Calculated properties

crystal  case  method  remark  result
In-Zn-O in the amorphous phase (In:Zn at. ratio 2:1)  O atom (bonded to 3 In and 1 Zn; 3.03 Å from the defect) at interstitial H (charge -1; as a hydroxyl; nearest metals Zn at 2.1 Å, Zn at 2.4 Å, In at 2.7 Å, In at 2.8 Å and In at 2.9 Å)  r2SCAN meta-GGA  such values missed their lab check; a learned potential made the glass; it may ionize in a larger cell; metals trap two of the electrons, and in HSE06 such forms are almost never as stable as charge +1  quadrupole coupling C_Q of ¹⁷O 1.84 MHz; field-gradient asymmetry η 0.27
amorphous In2O3 (a-In2O3)  O atom (bonded to 3 In; 3.63 Å from the defect) at interstitial H (charge +1; as a hydroxyl; nearest metals In at 2.6 Å, In at 2.7 Å, In at 2.8 Å, In at 2.9 Å and In at 2.9 Å)  LAK on r2SCAN geometries  such values missed their lab check; a learned potential made the glass  quadrupole coupling C_Q of ¹⁷O 5.51 MHz
In-Ga-O in the amorphous phase (In:Ga at. ratio 3:1)  O atom (bonded to 4 In; 2.66 Å from the defect) at an O vacancy holding one H (charge +1; as H on metal; the missing O was bonded to 4 In; nearest metals In at 1.9 Å, In at 2.3 Å, In at 2.6 Å, In at 2.8 Å and In at 3.3 Å)  HSE06 on r2SCAN geometries  such values missed their lab check; a learned potential made the glass; the sign means little, as η is near 1  quadrupole coupling C_Q of ¹⁷O -1.06 MHz
amorphous Ga-Zn oxide (Ga:Zn = 1:2)  O atom (bonded to 1 Ga and 3 Zn; 2.93 Å from the defect) at an O vacancy holding one H (charge -1; as H on metal; the missing O was bonded to 1 Ga and 2 Zn; nearest metals Zn at 1.4 Å, Ga at 1.6 Å, Zn at 2.3 Å, Zn at 3.2 Å and Zn at 3.3 Å)  HSE06 on r2SCAN geometries  such values missed their lab check; a learned potential made the glass; metals trap two of the electrons, and in HSE06 such forms are almost never as stable as charge +1  quadrupole coupling C_Q of ¹⁷O -2.74 MHz
Ga-Zn-O in the amorphous phase (Ga:Zn at. ratio 5:1)  O atom (bonded to 2 Ga and 1 Zn; 2.24 Å from the defect) at interstitial H (charge +1; as a hydroxyl; nearest metals Ga at 2.3 Å, Zn at 2.3 Å, Ga at 2.6 Å, Ga at 2.7 Å and Ga at 2.8 Å)  LAK on r2SCAN geometries  such values missed their lab check; a learned potential made the glass; includes a lasting rearrangement of the glass  quadrupole coupling C_Q of ¹⁷O 4.31 MHz
a-In–Ga–Zn–O with cation ratio In:Ga:Zn = 5:1:6  O atom (bonded to 2 In and 2 Zn at 1.97 to 2.33 Å), defect-free, melt-quenched sample 5  r2SCAN meta-GGA  such values missed their lab check; a learned potential made the glass; the sign means little, as η is near 1  quadrupole coupling C_Q of ¹⁷O -2.96 MHz; field-gradient asymmetry η 0.93
amorphous In-Ga-Zn oxide (In:Ga:Zn = 1:1:2)  O atom (bonded to 2 Ga and 1 Zn; 3.12 Å from the defect) at an O vacancy (charge +2; the missing O was bonded to 1 In and 2 Zn; nearest metals Zn at 2.0 Å, Zn at 2.4 Å, In at 2.7 Å, Ga at 3.1 Å and Ga at 3.5 Å)  HSE06 on r2SCAN geometries  such values missed their lab check; a learned potential made the glass  quadrupole coupling C_Q of ¹⁷O 5.65 MHz
a-In–Ga–Zn–O with cation ratio In:Ga:Zn = 1:3:6  O atom (neighbours Zn at 1.93 Å (which has 4 O), Zn at 1.95 Å (4 O), Zn at 1.98 Å (3 O), Zn at 2.17 Å (5 O); 3.12 Å from the defect) at interstitial H (charge -1; as H on metal; nearest metals Zn at 1.6 Å, In at 2.2 Å, Zn at 2.6 Å, Ga at 2.7 Å and Ga at 3.1 Å)  LAK on r2SCAN geometries  such values missed their lab check; a learned potential made the glass; usually not the lowest form at this charge; includes a lasting rearrangement of the glass  quadrupole coupling C_Q of ¹⁷O 2.11 MHz; field-gradient asymmetry η 0.59
a-In–Ga–Zn–O with cation ratio In:Ga:Zn = 1:3:2  O atom (bonded to 2 In and 1 Ga; 2.71 Å from the defect) at an O vacancy holding one H (charge +1; as H on metal; the missing O was bonded to 2 Ga and 1 Zn; nearest metals Ga at 1.8 Å, Ga at 1.9 Å, Zn at 2.2 Å, Ga at 2.9 Å and Zn at 3.4 Å)  r2SCAN meta-GGA  such values missed their lab check; a learned potential made the glass; the sign means little, as η is near 1  quadrupole coupling C_Q of ¹⁷O 3.84 MHz; field-gradient asymmetry η 0.96
a-In–Ga–Zn–O with cation ratio In:Ga:Zn = 2:1:3  O atom (neighbours Ga at 1.81 Å (which has 3 O), Ga at 1.88 Å (5 O), In at 2.12 Å (5 O); 2.1 Å from the defect) at an O vacancy with one H 3.6 Å away (charge -1; as H on metal; the missing O was bonded to 1 In, 2 Ga and 1 Zn; the metals nearest to the vacant site are Ga at 1.3 Å, In at 1.7 Å, Zn at 2.7 Å, Ga at 3.1 Å and Zn at 3.3 Å)  LAK on r2SCAN geometries  such values missed their lab check; a learned potential made the glass; metals trap two of the electrons, and in HSE06 such forms are almost never as stable as charge +1  quadrupole coupling C_Q of ¹⁷O 4.77 MHz; field-gradient asymmetry η 0.26
a-In–Ga–Zn–O with cation ratio In:Ga:Zn = 2:3:1  O atom (bonded to 2 In, 1 Ga and 1 Zn; 3.10 Å from the defect) at an O vacancy holding one H (charge +1; as H on metal; the missing O was bonded to 2 In and 2 Ga; nearest metals Ga at 1.9 Å, In at 2.3 Å, Ga at 2.5 Å, In at 2.8 Å and Ga at 3.6 Å)  r2SCAN meta-GGA  such values missed their lab check; a learned potential made the glass  quadrupole coupling C_Q of ¹⁷O -2.29 MHz; field-gradient asymmetry η 0.85
underdense amorphous InGaZnO4 of density 5.24 g/cm³  O atom (bonded to 1 In and 2 Zn; to 1 In, 1 Ga and 2 Zn without the defect; 3.46 Å from the defect) at an O vacancy with one H 3.1 Å away (charge -1; as H on metal; the missing O was bonded to 1 In, 2 Ga and 1 Zn; the metals nearest to the vacant site are Zn at 1.6 Å, In at 2.0 Å, Ga at 2.3 Å, In at 3.2 Å and Ga at 3.4 Å)  r2SCAN meta-GGA  such values missed their lab check; a learned potential made the glass; it may ionize in a larger cell; metals trap two of the electrons, and in HSE06 such forms are almost never as stable as charge +1  quadrupole coupling C_Q of ¹⁷O 4.25 MHz; field-gradient asymmetry η 0.17
Ga-Zn-O in the amorphous phase (Ga:Zn at. ratio 2:1)  O atom (bonded to 3 Ga and 1 Zn at 1.95 to 2.09 Å), defect-free, melt-quenched sample 5  r2SCAN meta-GGA  such values missed their lab check; a learned potential made the glass  quadrupole coupling C_Q of ¹⁷O 1.92 MHz; field-gradient asymmetry η 0.48
a-In–Ga–Zn–O with cation ratio In:Ga:Zn = 3:2:1  O atom (bonded to 3 In and 1 Ga; 3.84 Å from the defect) at an O vacancy holding one H (charge -1; as H on metal; the missing O was bonded to 1 In, 1 Ga and 1 Zn; nearest metals In at 1.7 Å, Ga at 1.8 Å, Ga at 2.7 Å, Ga at 3.1 Å and In at 3.7 Å)  HSE06 on r2SCAN geometries  such values missed their lab check; a learned potential made the glass; metals trap two of the electrons, and in HSE06 such forms are almost never as stable as charge +1; includes a lasting rearrangement of the glass  quadrupole coupling C_Q of ¹⁷O -2.19 MHz
Ga-Zn-O in the amorphous phase (Ga:Zn at. ratio 1:5)  O atom (bonded to 4 Zn at 1.91 to 1.98 Å), defect-free, melt-quenched sample 6  HSE06 on r2SCAN geometries  such values missed their lab check; a learned potential made the glass  quadrupole coupling C_Q of ¹⁷O 0.99 MHz
amorphous In-Ga-Zn oxide (In:Ga:Zn = 3:1:1)  O atom (bonded to 3 In and 1 Zn; 2.99 Å from the defect) at an O vacancy (charge +2; the missing O was bonded to 1 In and 2 Ga; nearest metals Ga at 2.1 Å, Ga at 2.2 Å, In at 2.8 Å, In at 3.4 Å and In at 3.5 Å)  HSE06 on r2SCAN geometries  such values missed their lab check; a learned potential made the glass  quadrupole coupling C_Q of ¹⁷O 3.98 MHz
In-Ga-O in the amorphous phase (In:Ga at. ratio 1:1)  O atom (bonded to 3 Ga at 1.87 to 1.93 Å), defect-free, melt-quenched sample 5  HSE06 on r2SCAN geometries  such values missed their lab check; a learned potential made the glass  quadrupole coupling C_Q of ¹⁷O 6.50 MHz
amorphous In-Ga oxide (In:Ga = 1:5)  O atom (bonded to 3 Ga at 1.89 to 1.91 Å), defect-free, quenched sample 3  HSE06 on r2SCAN geometries  such values missed their lab check; a learned potential made the glass  quadrupole coupling C_Q of ¹⁷O 5.21 MHz
a-In–Ga–Zn–O with cation ratio In:Ga:Zn = 1:1:4  O atom (bonded to 2 In and 2 Zn at 2.00 to 2.34 Å), defect-free, melt-quenched sample 5  HSE06 on r2SCAN geometries  such values missed their lab check; a learned potential made the glass  quadrupole coupling C_Q of ¹⁷O -1.07 MHz
In-Ga-O in the amorphous phase (In:Ga at. ratio 2:1)  O atom (bonded to 3 In; 3.23 Å from the defect) at two interstitial H from a split H2 (charge 0; as one H on metal and a hydroxyl; the metals nearest to either H are In at 1.7 Å, Ga at 2.5 Å, In at 2.7 Å, In at 2.8 Å and In at 3.0 Å)  HSE06 on r2SCAN geometries  such values missed their lab check; a learned potential made the glass  quadrupole coupling C_Q of ¹⁷O 4.62 MHz
In-Ga-O in the amorphous phase (In:Ga at. ratio 1:2)  O atom (of a hydroxyl; neighbours Ga at 1.89 Å (which has 5 O), Ga at 1.94 Å (4 O); H at 0.984 Å; 0.98 Å from the defect) at an O vacancy holding two H (charge +2; as one H on metal and a hydroxyl; the missing O was bonded to 3 Ga; nearest metals Ga at 2.0 Å, Ga at 2.1 Å, Ga at 2.3 Å, Ga at 2.8 Å and Ga at 3.1 Å)  HSE06 on r2SCAN geometries  such values missed their lab check; a learned potential made the glass  quadrupole coupling C_Q of ¹⁷O 7.50 MHz; field-gradient asymmetry η 0.51
In-Zn-O in the amorphous phase (In:Zn at. ratio 1:2)  O atom (bonded to 2 In and 2 Zn at 2.05 to 2.20 Å), defect-free, melt-quenched sample 3  HSE06 on r2SCAN geometries  such values missed their lab check; a learned potential made the glass  quadrupole coupling C_Q of ¹⁷O 2.56 MHz
a-In–Ga–Zn–O with cation ratio In:Ga:Zn = 10:1:1  O atom (bonded to 3 In at 2.06 to 2.14 Å), defect-free, melt-quenched sample 7  HSE06 on r2SCAN geometries  such values missed their lab check; a learned potential made the glass  quadrupole coupling C_Q of ¹⁷O -4.08 MHz
amorphous Ga2O3 (a-Ga2O3)  O atom (bonded to 3 Ga; 1.53 Å from the defect) at interstitial H (charge -1; as a hydroxyl; nearest metals Ga at 2.4 Å, Ga at 2.4 Å, Ga at 2.6 Å, Ga at 2.6 Å and Ga at 2.6 Å)  HSE06 on r2SCAN geometries  such values missed their lab check; a learned potential made the glass; metals trap two of the electrons; includes a lasting rearrangement of the glass  quadrupole coupling C_Q of ¹⁷O 4.02 MHz